{"formula": "amorphous InGaZnO4 of low density (5.24 g/cm³)", "case": "In atom (bonded to 5 O; 3.06 Å from the defect) at an O vacancy (charge 0; the missing O was bonded to 1 In, 1 Ga and 1 Zn; nearest metals Zn at 1.7 Å, In at 1.7 Å, Ga at 2.8 Å, In at 3.1 Å and Ga at 3.3 Å)", "xc": "r2SCAN", "remark": "such values missed their lab check, which had only other elements; a learned potential made the glass", "quadrupole coupling C_Q of ¹¹⁵In [MHz]": 219, "field-gradient asymmetry η": 0.53}